First-principles data

compound  symmetry  method  magnetization M [Bohr magnetons per atom]
Rh2Cr  P63/mmc  r2SCAN meta-GGA  0.00
Rb2YPuS4  P2/m  r2SCAN+rVV10  0.62
Fe2RhPt4Cu  P4mm  r2SCAN meta-GGA  1.11
TaCrSr4O8  Cmmm  r2SCAN+U  0.00
Rh6MnW  P4/mmm  r2SCAN meta-GGA  0.48
K3NaRu2O8  C2/c  r2SCAN meta-GGA  0.00
CdNi2Cl6  P-31m  r2SCAN+U+rVV10  0.00
Zr2AuGa  P4/mmm  r2SCAN meta-GGA  0.11
GaNi14Cr  P4/mmm  r2SCAN meta-GGA  0.33
NpPaNa2Te4  P2/m  r2SCAN+rVV10  0.00
Np3Tl4RbO12  Im-3m  r2SCAN meta-GGA  0.00
NbSrBa2O6  C2/m  r2SCAN meta-GGA  0.10
InCo2Zr2  P4/mbm  r2SCAN meta-GGA  0.00
SnFeZnF6  C2  r2SCAN+U  0.44
CaCu2F11  I4/mcm  r2SCAN meta-GGA  0.00
Pt5NbTi6  P2/m  r2SCAN meta-GGA  0.00
C30H26Cu3N4O10  P-1  r2SCAN+rVV10  0.01
MnHgTl2Br6  P-1  r2SCAN+U+rVV10  0.00
Tl3Ba2USe6  C2/m  r2SCAN+rVV10  0.00
Au2MnF8  P-1  r2SCAN+U+rVV10  0.00
Cr4Zr2Si3C3  C2/c  r2SCAN meta-GGA  0.00
ScHfNiRu  F-43m  r2SCAN meta-GGA  0.05
ZrPaI6  P-31m  r2SCAN+rVV10  0.00
NbLi2Cl6  Pnnm  r2SCAN meta-GGA  0.00